DFT results

crystal	space group	functional	avg. distance from Fe to its 6 NNs [Å]
CoFeLi2O4	Imm2, No. 44	DFT-PBEsol	1.920